First-principles data

We ran DFT (LDA) on titanium nickel cadmium silicide (Ti₃Ni₃Cd₂Si) (No. 38) (remark: doubtful: it includes the strain energy of another functional's geometry) and found that its energy of mixing from TiNiCd and TiNiSi in the P-62m structure is -31.94 meV/atom.